Simulation summary

r²SCAN+SOC gives La4Zn2Ga in R-3m an E_form of -0.31 eV atom⁻¹.